Simulation summary

crystal, case, functional, remark, Bader charge of the attacked P [e], Bader charge of the leaving O [e], Bader charge of the molecule's attacking H [e], Bader charge of the transferred H [e]
phosphosilicate glass with one P to eight Si (modelled as Si32P4O74), "reaction P-O + H2 → P-H + H-O of one molecule with one P-O bond, at one 1.58 Å bond picked for a low transition state, with the attacked P bonded to 4 O, and the leaving O to 1 P and 1 Si at an angle of 143° to the bond, with the molecule beside it, before it reacts", r2SCAN+rVV10, the glass is a bond-switching model, 3.77, -1.60, -0.05, 0.05